With r2SCAN, we obtain for the (001) surface of LaIr2Si (I41/amd) a work function of 3.74 eV.
With HSE06, we obtain for LiGdZn14Ge16As24P8 (P1, triclinic) a calculated band gap of 1.26 eV.